According to PBE, SiGe (P6_3/mmc, hexagonal) (remark: doubtful: it includes the strain energy of another functional's geometry) has an energy difference ΔE with respect to the Pm phase of 324.5 meV/atom.